Relaxed structures from a DFT study of an O vacancy holding one H in amorphous In-Sn oxide (In:Sn = 1:1)

They can include metastable forms and reference structures, such as a clean host or a free molecule. Learned potentials proposed many of the starting structures, and made any amorphous part.

A periodic cell (In28O98Sn28), relaxed in r2SCAN:
154
Lattice="12.6152 0 0 0 12.6152 0 0 0 12.6152" pbc="T T T"
O 6.669 6.291 0.288
O 2.089 10.008 0.361
O 7.395 12.425 0.36
In 8.555 1.639 0.524
O 11.099 1.967 0.536
Sn 0.448 2.68 0.523
O 3.552 5.878 0.631
In 8.069 7.867 0.641
Sn 10.531 10.273 0.601
In 1.056 11.848 0.56
O 2.272 3.52 0.847
O 4.535 11.053 0.862
In 5.46 0.214 1.123
In 4.316 3.085 1.06
In 7.159 4.379 1.069
O 1.019 7.215 1.093
O 4.112 8.425 1.072
O 12.193 9.256 1.148
O 11.605 11.851 1.175
O 12.5 4.508 1.341
Sn 1.732 5.393 1.42
In 10.555 5.553 1.545
Sn 5.149 6.765 1.611
O 6.714 2.257 1.651
O 0.748 1.262 1.906
O 9.055 4.209 2.089
Sn 3.367 10.044 2.148
O 9.172 10.171 2.113
O 9.403 7.305 2.239
O 6.671 7.975 2.242
O 9.345 0.875 2.337
O 5.429 4.713 2.289
Sn 11.378 0.882 2.366
O 2.132 11.636 2.404
O 4.162 1.456 2.48
Sn 0.172 8.251 2.812
O 11.834 6.492 3.025
In 8.293 11.837 3.105
O 2.025 8.819 3.153
O 6.345 12.425 3.266
In 2.355 0.77 3.41
O 2.153 5.447 3.372
O 4.598 6.947 3.544
O 11.24 2.535 3.624
Sn 9.561 8.719 3.634
In 5.882 1.924 3.69
O 11.488 9.56 3.709
In 9.202 3.105 3.835
O 4.627 10.103 3.76
O 12.217 0.137 4.069
In 6.08 8.399 4.131
O 1.579 2.487 4.265
O 7.14 3.484 4.438
In 2.77 7.275 4.41
In 5.505 5.042 4.455
O 4.242 3.308 4.606
O 9.661 11.35 4.648
O 7.979 9.258 4.69
O 9.992 4.796 4.843
Sn 2.394 4.177 5.006
Sn 11.643 5.98 4.992
O 6.89 6.448 4.957
O 0.551 7.472 5.026
O 8.683 1.356 5.087
Sn 11.67 11.14 5.127
Sn 12.43 2.353 5.231
O 10.165 7.528 5.157
In 5.213 11.609 5.174
O 3.296 0.156 5.262
O 0.322 4.438 5.386
O 5.776 1.164 5.718
O 3.607 5.726 5.656
O 1.043 10.838 5.697
In 8.619 6.04 5.932
O 2.872 8.602 5.946
O 5.703 8.976 6.053
O 7.083 11.413 6.167
Sn 8.921 12.328 6.328
In 7.422 2.539 6.37
O 0.844 1.015 6.467
Sn 0.999 8.916 6.519
O 11.627 9.558 6.518
In 4.122 2.078 6.613
O 10.969 12.383 6.635
Sn 7.48 9.496 6.836
Sn 2.271 12.012 6.886
O 11.357 2.627 6.968
O 2.704 3.603 6.996
O 10.954 6.107 6.959
O 5.655 3.574 7.126
O 4.243 11.061 7.222
O 8.294 4.399 7.28
O 8.588 7.796 7.357
Sn 10.627 8.085 7.454
In 4.212 8.815 7.528
O 9.136 10.562 7.484
O 8.406 1.16 7.702
In 3.871 5.308 7.705
Sn 12.058 0.885 7.92
O 5.907 6.451 8.034
O 0.164 7.83 8.015
O 2.107 9.86 8.024
O 3.302 0.743 8.12
In 11.053 4.432 8.195
O 3 7.075 8.366
Sn 6.679 4.617 8.536
O 6.22 9.221 8.538
O 0.877 12.049 8.581
O 0.43 5.092 8.78
In 4.788 11.863 9.128
O 0.371 2.076 9.288
O 10.643 8.936 9.3
O 10.935 0.187 9.429
O 5.862 0.998 9.518
O 4.771 4.504 9.488
O 10.097 5.942 9.511
Sn 1.249 6.934 9.467
In 9.961 10.93 9.461
Sn 7.908 1.177 9.609
Sn 6.744 7.57 9.597
O 7.366 3.117 9.737
O 7.976 11.745 9.685
O 10.242 3.278 9.754
Sn 1.427 10.407 9.795
In 2.025 0.835 10.031
Sn 1.313 3.825 10.011
O 7.409 5.658 10.108
O 2.887 2.685 10.332
O 2.949 11.581 10.33
O 2.021 8.56 10.547
In 5.052 2.605 10.628
O 8.316 8.215 10.578
Sn 9.034 4.58 10.742
O 2.221 5.554 10.677
Sn 10.27 7.5 10.784
O 5.109 7.648 10.814
O 5.623 10.907 10.765
In 11.203 1.722 10.923
O 12.362 7.332 10.991
O 9.132 1.173 11.179
In 4.32 5.735 11.234
O 0.047 10.384 11.231
O 12.562 3.504 11.403
Sn 7.533 11.049 11.527
O 9.6 10.991 11.609
O 0.828 0.859 11.837
O 5.311 4.073 12.112
In 4.886 9.468 12.071
O 8.31 3.504 12.223
O 9.792 5.9 12.161
Sn 0.802 8.628 12.232
O 4.544 1.438 12.307
O 10.039 8.477 12.517
O 6.974 9.509 12.591

A periodic cell (HIn28O97Sn28, charge +1), relaxed in r2SCAN:
154
Lattice="12.6152 0 0 0 12.6152 0 0 0 12.6152" pbc="T T T"
H 11.198 2.018 0.2
O 7.272 12.475 0.245
O 6.67 6.239 0.262
O 2.172 10.005 0.33
In 8.426 1.579 0.53
Sn 0.481 2.631 0.511
In 8.024 7.879 0.481
Sn 10.559 10.318 0.535
In 1.056 11.809 0.504
O 3.553 5.863 0.638
O 4.573 11.035 0.844
O 2.261 3.504 0.88
O 11.566 11.976 1.018
In 5.38 0.228 1.143
In 4.321 3.11 1.076
O 1.026 7.232 1.101
O 4.122 8.42 1.057
In 7.21 4.405 1.23
O 12.269 9.382 1.154
O 12.476 4.454 1.337
Sn 1.715 5.394 1.403
In 10.583 5.546 1.436
Sn 5.157 6.773 1.598
O 6.693 2.276 1.687
O 0.55 1.303 1.97
O 9.322 7.177 2.04
O 9.189 10.155 2.019
O 9.171 4.131 2.075
Sn 3.385 10.061 2.127
O 6.711 7.963 2.199
O 9.395 0.796 2.251
O 5.431 4.743 2.309
O 2.195 11.712 2.289
O 4.126 1.477 2.506
Sn 11.375 0.604 2.635
Sn 0.175 8.301 2.811
O 11.846 6.518 2.916
O 2.029 8.883 3.145
In 8.236 11.685 3.148
O 6.343 12.436 3.237
O 2.174 5.479 3.343
In 2.284 0.752 3.444
Sn 9.489 8.595 3.438
O 4.616 6.991 3.531
In 5.87 1.936 3.701
O 11.386 9.487 3.686
O 4.626 10.121 3.746
O 11.216 2.245 3.852
In 9.242 3.073 3.854
O 12.452 12.314 3.98
In 6.103 8.45 4.076
O 1.583 2.522 4.263
O 7.146 3.525 4.405
In 2.783 7.318 4.378
In 5.528 5.09 4.47
O 8.012 9.435 4.48
O 4.274 3.339 4.599
O 9.737 11.542 4.591
O 10.081 4.686 4.871
Sn 11.631 6.022 4.87
O 6.921 6.504 4.919
O 10.034 7.378 4.886
Sn 2.449 4.215 4.957
O 0.56 7.503 4.963
O 8.631 1.409 5.081
Sn 11.624 10.982 5.202
In 5.213 11.621 5.167
O 3.265 0.125 5.26
Sn 12.494 2.534 5.352
O 0.377 4.534 5.355
O 3.635 5.761 5.643
O 5.751 1.18 5.722
O 1 10.772 5.805
In 8.66 6.051 5.863
O 2.878 8.578 5.971
O 5.774 9.03 6.008
O 7.133 11.455 6.066
In 7.398 2.591 6.35
Sn 8.947 12.416 6.307
O 0.851 1.055 6.448
O 11.564 9.379 6.519
In 4.097 2.086 6.608
Sn 0.999 8.861 6.558
O 11.004 12.396 6.624
O 11.049 6.171 6.801
Sn 7.553 9.558 6.782
Sn 2.274 11.968 6.894
O 2.695 3.624 6.962
O 11.405 2.716 7.057
O 5.643 3.609 7.114
O 8.289 4.454 7.237
O 4.278 11.064 7.206
O 8.658 7.879 7.266
In 4.28 8.821 7.492
O 9.136 10.685 7.473
O 8.399 1.232 7.697
In 3.86 5.321 7.697
Sn 10.674 7.968 7.732
Sn 12.087 0.899 7.905
O 5.914 6.517 8.024
O 2.144 9.88 8.034
O 3.295 0.734 8.106
In 11.109 4.594 8.142
O 0.209 7.859 8.118
O 3.039 7.094 8.381
Sn 6.684 4.678 8.486
O 6.302 9.265 8.492
O 0.872 12.069 8.594
O 0.491 5.134 8.774
In 4.785 11.906 9.104
O 10.331 6.433 9.171
O 0.362 2.09 9.324
O 10.898 0.307 9.403
O 10.689 9.121 9.412
In 9.947 11.047 9.447
O 5.854 1.067 9.505
O 4.818 4.545 9.479
Sn 1.323 6.955 9.519
Sn 7.89 1.216 9.6
Sn 6.772 7.635 9.573
O 7.423 3.193 9.736
O 7.948 11.811 9.684
O 10.287 3.553 9.754
Sn 1.451 10.419 9.797
In 2.037 0.849 10.042
Sn 1.339 3.853 10.004
O 7.556 5.738 9.972
O 2.906 2.704 10.254
O 2.959 11.61 10.334
In 5.02 2.628 10.642
O 2.08 8.594 10.569
O 2.263 5.558 10.704
O 8.314 8.207 10.678
O 5.597 10.871 10.689
In 11.199 1.893 10.809
Sn 8.878 4.49 10.792
Sn 10.334 7.567 10.8
O 5.148 7.66 10.8
O 12.427 7.363 11.028
O 9.153 1.326 11.162
In 4.362 5.753 11.248
O 0.116 10.453 11.279
O 12.61 3.547 11.419
Sn 7.478 11.044 11.491
O 9.542 11.02 11.594
O 0.945 0.909 11.905
O 9.856 5.846 11.974
In 4.813 9.48 12.026
O 5.3 4.074 12.108
O 4.497 1.461 12.317
O 8.242 3.492 12.324
Sn 0.853 8.649 12.254
O 10.126 8.478 12.54
O 6.909 9.541 12.586

A periodic cell (HIn28O97Sn28, charge +1), relaxed in HSE06:
154
Lattice="12.6152 0 0 0 12.6152 0 0 0 12.6152" pbc="T T T"
H 11.225 1.947 0.109
O 6.713 6.225 0.306
O 7.262 12.475 0.257
O 2.122 9.988 0.383
In 8.396 1.585 0.505
Sn 0.548 2.63 0.483
In 8.034 7.878 0.503
In 1.073 11.807 0.51
O 3.552 5.893 0.634
Sn 10.543 10.325 0.552
O 4.545 11.032 0.827
O 2.3 3.519 0.896
O 11.599 11.949 1.037
In 5.366 0.208 1.145
In 4.364 3.122 1.069
O 1.023 7.223 1.092
O 4.149 8.433 1.061
O 12.213 9.32 1.145
In 7.267 4.426 1.296
O 12.504 4.453 1.301
Sn 1.728 5.399 1.412
In 10.612 5.567 1.431
Sn 5.163 6.771 1.592
O 6.724 2.314 1.692
O 0.541 1.351 1.975
O 9.379 7.233 2.033
O 9.204 4.198 2.142
Sn 3.375 10.057 2.124
O 9.202 10.187 2.057
O 9.435 0.816 2.204
O 6.708 7.957 2.203
O 5.442 4.75 2.297
O 2.216 11.737 2.29
O 4.153 1.486 2.502
Sn 11.399 0.624 2.618
Sn 0.169 8.288 2.806
O 11.873 6.495 2.929
O 2.021 8.867 3.136
In 8.281 11.774 3.113
O 6.373 12.451 3.204
O 2.182 5.474 3.347
In 2.327 0.767 3.445
O 4.608 6.992 3.52
Sn 9.502 8.607 3.466
In 5.889 1.934 3.689
O 11.392 9.467 3.702
O 4.63 10.136 3.727
O 11.22 2.227 3.883
In 9.268 3.092 3.89
O 12.407 12.288 3.965
In 6.101 8.439 4.072
O 1.603 2.503 4.297
O 7.155 3.512 4.396
In 5.521 5.09 4.45
In 2.78 7.317 4.38
O 8.016 9.343 4.543
O 4.284 3.355 4.594
O 9.695 11.5 4.614
O 10.098 4.675 4.931
Sn 11.637 6.018 4.883
O 6.913 6.477 4.914
O 10.038 7.338 4.867
Sn 2.461 4.213 4.957
O 0.557 7.502 4.968
O 8.629 1.393 5.077
Sn 11.6 10.985 5.208
In 5.204 11.618 5.164
O 3.25 0.085 5.259
O 0.389 4.524 5.338
Sn 12.503 2.538 5.365
O 3.633 5.762 5.639
O 5.725 1.168 5.686
O 0.97 10.779 5.826
In 8.651 6.053 5.862
O 2.852 8.569 5.976
O 5.757 9.02 5.993
O 7.114 11.431 6.05
In 7.392 2.581 6.333
Sn 8.916 12.396 6.309
O 0.821 1.043 6.45
O 11.547 9.372 6.51
In 4.106 2.084 6.619
Sn 0.979 8.866 6.553
O 10.974 12.39 6.63
O 11.084 6.185 6.813
Sn 7.546 9.533 6.755
O 2.724 3.635 6.949
Sn 2.26 11.966 6.898
O 11.427 2.727 7.073
O 5.662 3.528 7.155
O 8.253 4.45 7.219
O 8.672 7.876 7.241
O 4.271 11.063 7.228
In 4.267 8.844 7.469
O 9.089 10.689 7.484
O 8.351 1.213 7.688
In 3.86 5.345 7.692
Sn 10.67 7.972 7.733
Sn 12.069 0.893 7.906
O 5.914 6.476 8.025
O 2.122 9.894 8.026
O 3.281 0.729 8.084
In 11.114 4.611 8.15
O 0.211 7.88 8.123
O 3.034 7.103 8.387
Sn 6.676 4.649 8.49
O 6.287 9.214 8.461
O 0.865 12.074 8.601
O 0.489 5.134 8.78
In 4.77 11.897 9.121
O 10.34 6.456 9.164
O 0.337 2.08 9.336
O 10.881 0.314 9.402
O 10.663 9.136 9.401
In 9.926 11.057 9.446
O 5.824 1.057 9.526
O 4.798 4.545 9.461
Sn 1.313 6.965 9.516
Sn 7.847 1.218 9.586
Sn 6.758 7.61 9.561
O 7.944 11.822 9.703
O 7.406 3.189 9.759
O 10.274 3.597 9.767
Sn 1.46 10.416 9.795
In 2.012 0.845 10.025
Sn 1.334 3.851 9.994
O 7.562 5.722 9.953
O 2.887 2.693 10.225
O 2.954 11.619 10.315
In 4.991 2.636 10.636
O 8.296 8.188 10.64
O 2.059 8.594 10.573
O 2.251 5.558 10.681
O 5.615 10.849 10.686
In 11.15 1.92 10.791
Sn 8.862 4.506 10.815
O 5.169 7.634 10.82
Sn 10.311 7.584 10.787
O 12.409 7.386 11.018
O 9.097 1.355 11.137
In 4.327 5.753 11.232
O 0.143 10.457 11.274
O 0.02 3.533 11.414
Sn 7.487 11.061 11.5
O 9.544 11.052 11.611
O 1.062 0.911 11.95
O 9.863 5.866 11.971
In 4.879 9.463 12.047
O 5.265 4.094 12.075
O 4.554 1.482 12.334
Sn 0.83 8.648 12.253
O 8.299 3.529 12.377
O 10.07 8.523 12.498
O 6.952 9.549 12.587

A periodic cell (In28O98Sn28), relaxed in HSE06:
154
Lattice="12.6152 0 0 0 12.6152 0 0 0 12.6152" pbc="T T T"
O 6.703 6.276 0.328
O 7.336 12.462 0.284
O 2.063 10.002 0.392
In 8.53 1.627 0.502
O 11.133 1.943 0.518
Sn 0.462 2.668 0.523
O 3.55 5.887 0.638
Sn 10.518 10.287 0.606
In 1.082 11.856 0.563
In 8.07 7.866 0.662
O 2.272 3.532 0.854
O 4.551 11.031 0.851
In 5.434 0.207 1.118
In 4.314 3.095 1.052
In 7.19 4.374 1.099
O 1.02 7.216 1.085
O 4.127 8.424 1.074
O 12.159 9.226 1.133
O 11.63 11.846 1.125
O 12.509 4.507 1.333
Sn 1.73 5.399 1.424
O 6.746 2.275 1.648
In 10.573 5.56 1.553
Sn 5.153 6.756 1.609
O 0.741 1.291 1.939
O 9.084 4.23 2.129
Sn 3.372 10.043 2.139
O 9.19 10.196 2.134
O 9.422 7.323 2.226
O 6.659 7.976 2.24
O 9.368 0.84 2.285
O 5.441 4.717 2.281
Sn 11.394 0.844 2.364
O 2.198 11.676 2.368
O 4.171 1.475 2.482
Sn 0.167 8.257 2.795
O 11.848 6.496 3.029
O 2.016 8.822 3.143
In 8.315 11.858 3.138
O 6.368 12.436 3.236
In 2.35 0.788 3.414
O 2.16 5.458 3.369
O 4.598 6.95 3.538
Sn 9.563 8.71 3.634
In 5.896 1.924 3.67
O 11.231 2.438 3.708
O 11.476 9.526 3.718
O 4.628 10.112 3.751
In 9.225 3.116 3.864
O 12.23 12.596 3.97
In 6.084 8.396 4.125
O 1.59 2.502 4.298
O 7.15 3.469 4.431
In 5.518 5.048 4.435
In 2.771 7.288 4.404
O 4.261 3.336 4.598
O 7.985 9.232 4.688
O 9.642 11.339 4.678
O 10.023 4.78 4.886
O 6.902 6.43 4.946
Sn 2.426 4.197 4.993
Sn 11.641 6.012 4.999
O 0.549 7.479 5.039
O 8.666 1.342 5.091
O 10.148 7.494 5.13
Sn 11.649 11.123 5.134
In 5.204 11.62 5.158
O 3.27 0.129 5.252
Sn 12.451 2.45 5.284
O 0.342 4.481 5.379
O 5.744 1.157 5.681
O 3.615 5.742 5.654
O 1.013 10.831 5.744
In 8.619 6.034 5.936
O 2.85 8.591 5.953
O 5.707 8.961 6.04
O 7.074 11.398 6.136
Sn 8.905 12.325 6.341
O 0.798 1.021 6.439
In 7.403 2.527 6.358
Sn 0.986 8.911 6.529
O 11.603 9.528 6.507
In 4.119 2.078 6.613
O 10.954 12.391 6.635
Sn 7.477 9.491 6.822
Sn 2.257 12.014 6.88
O 11.382 2.669 7.012
O 2.725 3.619 6.967
O 10.968 6.13 6.972
O 5.661 3.51 7.159
O 4.23 11.057 7.232
O 8.259 4.391 7.27
O 8.609 7.811 7.328
Sn 10.627 8.084 7.485
In 4.208 8.829 7.501
O 9.099 10.586 7.501
O 8.355 1.147 7.706
In 3.877 5.321 7.701
Sn 12.055 0.886 7.918
O 5.927 6.407 8.04
O 0.167 7.841 8.038
O 2.096 9.851 8.028
O 3.278 0.744 8.085
In 11.07 4.471 8.225
O 3.005 7.075 8.372
Sn 6.674 4.579 8.549
O 6.218 9.166 8.507
O 0.879 12.055 8.568
O 0.44 5.095 8.801
In 4.761 11.838 9.138
O 0.36 2.071 9.297
O 10.627 8.967 9.303
O 10.941 0.203 9.433
O 4.756 4.511 9.481
O 10.119 5.983 9.53
Sn 1.26 6.943 9.475
In 9.947 10.959 9.468
O 5.817 0.951 9.552
Sn 7.85 1.163 9.609
Sn 6.739 7.538 9.588
O 7.968 11.748 9.697
O 7.268 3.069 9.764
O 10.225 3.34 9.773
Sn 1.436 10.405 9.788
In 2.011 0.84 10.024
Sn 1.312 3.822 10.022
O 7.438 5.627 10.09
O 2.884 2.683 10.292
O 2.938 11.595 10.311
O 8.309 8.184 10.544
In 5.048 2.607 10.628
O 2.018 8.562 10.554
O 2.213 5.553 10.676
O 5.627 10.837 10.734
Sn 9.062 4.638 10.783
Sn 10.271 7.539 10.79
O 5.139 7.608 10.833
In 11.159 1.763 10.912
O 12.359 7.365 10.987
O 9.104 1.203 11.151
In 4.299 5.723 11.233
O 0.074 10.384 11.213
O 12.573 3.485 11.406
Sn 7.519 11.047 11.52
O 9.582 11.005 11.617
O 0.921 0.872 11.878
O 5.287 4.08 12.105
In 4.931 9.435 12.085
O 8.356 3.533 12.245
O 9.834 5.93 12.175
Sn 0.797 8.639 12.23
O 4.554 1.46 12.322
O 9.996 8.517 12.499
O 7.002 9.506 12.586

A periodic cell (In28O98Sn28), relaxed in r2SCAN:
154
Lattice="12.6152 0 0 0 12.6152 0 0 0 12.6152" pbc="T T T"
O 6.66 6.252 0.264
O 2.154 10.02 0.347
O 7.358 12.504 0.259
In 8.587 1.625 0.541
O 11.092 1.962 0.538
Sn 0.447 2.664 0.545
In 8.025 7.878 0.532
In 1.08 11.847 0.536
O 3.56 5.885 0.629
Sn 10.556 10.282 0.578
O 2.266 3.524 0.854
O 4.557 11.069 0.865
In 5.463 0.238 1.124
In 4.305 3.089 1.073
O 1.069 7.239 1.107
O 4.132 8.435 1.064
O 12.232 9.284 1.148
O 11.626 11.859 1.127
In 7.161 4.379 1.173
O 12.5 4.508 1.327
Sn 1.733 5.402 1.411
In 10.565 5.535 1.451
Sn 5.15 6.77 1.605
O 6.713 2.252 1.682
O 0.742 1.249 1.924
O 9.1 4.172 2.062
O 9.345 7.213 2.09
Sn 3.387 10.053 2.146
O 9.177 10.152 2.07
O 6.693 7.952 2.22
O 9.342 0.8 2.336
O 5.408 4.722 2.305
Sn 11.381 0.824 2.384
O 2.143 11.636 2.385
O 4.155 1.458 2.492
Sn 0.182 8.276 2.821
O 11.841 6.503 2.924
O 2.039 8.848 3.154
In 8.277 11.758 3.154
O 6.347 12.416 3.258
In 2.348 0.751 3.417
O 2.168 5.448 3.36
O 4.598 6.963 3.537
Sn 9.516 8.624 3.505
O 11.254 2.479 3.624
In 5.882 1.915 3.698
O 11.43 9.528 3.689
In 9.217 3.072 3.821
O 4.632 10.096 3.76
O 12.208 0.037 4.058
In 6.088 8.407 4.107
O 1.597 2.473 4.271
O 7.139 3.495 4.41
In 2.769 7.288 4.4
In 5.499 5.05 4.47
O 4.244 3.31 4.611
O 7.99 9.306 4.584
O 9.648 11.386 4.683
O 10.019 4.705 4.846
Sn 11.63 5.964 4.87
O 6.885 6.458 4.947
O 10.08 7.386 4.929
Sn 2.4 4.181 4.992
O 0.548 7.474 4.96
O 8.685 1.385 5.1
Sn 12.443 2.371 5.23
Sn 11.615 11.068 5.154
In 5.212 11.6 5.175
O 3.285 0.113 5.264
O 0.333 4.44 5.335
O 5.771 1.172 5.727
O 3.607 5.734 5.656
O 0.983 10.803 5.723
In 8.652 6.053 5.86
O 2.843 8.574 5.975
O 5.74 8.992 6.034
O 7.1 11.424 6.111
Sn 8.922 12.37 6.345
In 7.422 2.576 6.351
O 0.853 1.016 6.457
Sn 0.953 8.884 6.52
O 11.553 9.409 6.517
In 4.111 2.077 6.61
O 10.977 12.37 6.662
O 11.061 6.125 6.806
Sn 7.54 9.515 6.788
Sn 2.253 11.974 6.887
O 11.386 2.658 6.973
O 2.704 3.608 6.993
O 5.653 3.604 7.111
O 8.3 4.439 7.236
O 4.256 11.045 7.225
O 8.654 7.838 7.289
In 4.245 8.813 7.503
O 9.102 10.648 7.516
O 8.389 1.207 7.708
In 3.866 5.307 7.707
Sn 10.684 7.943 7.716
Sn 12.07 0.906 7.91
O 5.913 6.498 8.037
O 2.081 9.896 8.002
O 3.299 0.727 8.105
In 11.119 4.533 8.121
O 0.21 7.837 8.087
O 3.047 7.085 8.398
Sn 6.697 4.666 8.487
O 6.281 9.25 8.506
O 0.865 12.076 8.6
O 0.487 5.117 8.777
In 4.783 11.889 9.114
O 10.341 6.405 9.175
O 0.364 2.103 9.296
O 10.924 0.273 9.427
O 10.704 9.094 9.407
O 5.853 1.053 9.511
O 4.825 4.532 9.489
Sn 1.307 6.946 9.511
In 9.964 11.021 9.46
Sn 7.89 1.205 9.612
Sn 6.77 7.623 9.582
O 7.429 3.179 9.718
O 10.317 3.502 9.747
O 7.968 11.799 9.705
Sn 1.427 10.418 9.79
In 2.023 0.842 10.028
Sn 1.319 3.838 10.022
O 7.572 5.723 9.977
O 2.896 2.695 10.275
O 2.954 11.594 10.323
In 5.018 2.62 10.643
O 2.071 8.593 10.553
O 2.254 5.549 10.702
O 8.312 8.219 10.66
O 5.619 10.899 10.724
Sn 8.919 4.472 10.771
Sn 10.324 7.554 10.796
O 5.149 7.663 10.814
In 11.227 1.807 10.899
O 12.425 7.353 11.031
O 9.163 1.319 11.14
In 4.355 5.753 11.244
O 0.102 10.426 11.274
O 12.581 3.514 11.424
Sn 7.515 11.056 11.52
O 9.58 11.021 11.624
O 0.868 0.888 11.851
O 9.861 5.835 11.979
In 4.84 9.501 12.05
O 5.294 4.07 12.117
O 4.507 1.445 12.314
O 8.214 3.484 12.279
Sn 0.855 8.648 12.252
O 10.079 8.467 12.535
O 6.931 9.554 12.614

A periodic cell (HIn28O97Sn28, charge -1), relaxed in r2SCAN:
154
Lattice="12.6152 0 0 0 12.6152 0 0 0 12.6152" pbc="T T T"
O 6.992 9.498 0.024
O 7.268 12.485 0.127
O 6.492 6.281 0.216
O 2.05 10.076 0.279
In 8.369 1.637 0.438
O 3.481 5.882 0.635
In 8.053 7.801 0.636
In 1.053 11.92 0.567
Sn 0.109 2.871 0.692
Sn 10.467 10.38 0.656
O 4.535 11.027 0.831
O 2.031 3.588 0.892
In 4.035 2.997 0.986
In 6.979 4.359 1.01
In 5.424 0.206 1.098
O 0.998 7.335 1.081
O 4.074 8.42 1.063
O 12.196 9.426 1.143
O 11.543 12.023 1.067
O 12.349 4.789 1.303
Sn 1.661 5.5 1.425
Sn 5.076 6.739 1.629
O 6.647 2.208 1.658
In 10.426 5.788 1.659
O 0.924 1.188 1.804
O 8.959 4.319 1.979
Sn 3.374 10.042 2.135
O 9.419 1.111 2.216
O 6.654 7.873 2.23
O 9.178 10.437 2.209
O 5.362 4.704 2.325
O 9.423 7.585 2.338
Sn 11.497 0.985 2.359
O 2.118 11.566 2.445
O 4.091 1.449 2.459
Sn 0.184 8.358 2.761
O 11.835 6.633 3.074
O 2.049 8.815 3.157
O 6.352 12.45 3.241
In 8.401 12.181 3.287
In 2.309 0.734 3.429
O 2.125 5.48 3.377
O 4.574 6.959 3.565
In 5.814 1.934 3.655
O 11.221 2.569 3.716
In 9.208 3.207 3.704
Sn 9.588 9.001 3.748
O 11.586 9.649 3.728
O 4.666 10.103 3.737
O 12.254 0.137 4.009
In 6.084 8.385 4.112
O 1.561 2.543 4.219
O 7.213 3.403 4.415
In 2.756 7.284 4.444
In 5.519 5.04 4.463
O 4.266 3.302 4.609
O 10.001 4.948 4.686
O 9.703 11.152 4.705
O 7.925 9.193 4.783
O 6.917 6.412 4.941
O 8.647 1.071 4.971
Sn 2.421 4.199 5.002
Sn 11.663 6.088 5.029
O 0.582 7.496 5.1
Sn 11.763 11.181 5.137
In 5.243 11.605 5.15
O 3.323 0.182 5.244
O 10.219 7.699 5.246
Sn 12.461 2.475 5.279
O 0.342 4.521 5.41
O 5.793 1.153 5.697
O 3.64 5.723 5.664
O 1.117 10.86 5.688
In 8.639 6.05 5.942
O 2.886 8.627 5.951
O 5.665 8.88 6.06
In 7.459 2.458 6.323
O 7.06 11.352 6.251
O 0.856 1.037 6.406
Sn 8.93 12.19 6.396
In 4.163 2.092 6.622
Sn 1.026 8.931 6.556
O 11.7 9.652 6.584
O 10.974 12.411 6.576
Sn 7.429 9.41 6.865
Sn 2.325 12.029 6.874
O 11.356 2.652 6.96
O 2.729 3.605 6.984
O 10.871 6.115 6.982
O 5.706 3.574 7.098
O 8.352 4.33 7.211
O 4.257 11.057 7.192
O 8.561 7.732 7.407
Sn 10.593 8.168 7.396
O 9.169 10.43 7.498
In 4.202 8.786 7.554
O 8.43 1.111 7.661
In 3.953 5.289 7.722
Sn 12.084 0.886 7.86
O 5.985 6.375 8.025
O 0.159 7.816 8.011
O 2.151 9.841 8.043
O 3.34 0.756 8.105
In 11.011 4.448 8.233
O 3.01 7.04 8.358
Sn 6.791 4.558 8.545
O 6.208 9.138 8.545
O 0.908 12.053 8.515
O 0.428 5.081 8.792
In 4.81 11.824 9.11
O 0.4 2.094 9.21
O 10.913 0.174 9.319
O 10.638 8.892 9.291
O 4.842 4.492 9.508
Sn 1.236 6.927 9.469
In 10.053 10.888 9.513
O 5.932 0.853 9.612
Sn 8.019 1.15 9.612
O 10.132 3.16 9.592
Sn 6.786 7.478 9.599
O 7.225 2.966 9.661
O 8.065 11.729 9.65
O 10.264 5.845 9.767
Sn 1.44 10.421 9.784
In 2.036 0.83 10.031
Sn 1.361 3.821 10.002
O 7.595 5.588 10.078
O 2.929 2.67 10.294
O 2.978 11.579 10.293
O 2.004 8.555 10.536
In 5.13 2.55 10.618
O 8.3 8.285 10.554
O 2.234 5.554 10.671
O 5.644 10.766 10.693
In 11.333 1.72 10.769
Sn 10.236 7.545 10.829
O 5.114 7.614 10.766
Sn 9.251 4.495 11.005
O 12.337 7.328 11.034
O 12.556 10.332 11.066
O 9.291 1.219 11.218
In 4.332 5.719 11.248
O 0.005 3.425 11.387
Sn 7.524 10.972 11.457
O 0.625 0.668 11.619
O 9.576 11.037 11.618
O 7.911 3.418 12.083
H 10.432 3.764 12.115
In 4.912 9.409 12.067
O 5.138 4 12.164
Sn 0.732 8.704 12.185
O 4.424 1.378 12.271
O 9.458 6.165 12.355
O 10.048 8.59 12.533
